Calculated properties

r2SCAN gives an O atom (bonded to 1 In and 3 Ga; 3.66 Å from the defect) at an O vacancy (charge 0; the missing O was bonded to 1 In, 1 Ga and 2 Zn; nearest metals Zn at 2.1 Å, Ga at 2.2 Å, In at 2.3 Å, Zn at 2.4 Å and Zn at 3.0 Å) in low-density a-InGaZnO$_4$ model with ρ = 4.75 g·cm⁻³ (remark: not checked against measurements; a learned potential made the glass; with the core hole its sign may differ) an initial-state O 1s binding-energy shift (relative to its element's mean in the defect-free film) of 0.44 eV and an initial-state O 1s binding-energy shift (relative to the same atom without the defect) of -0.34 eV.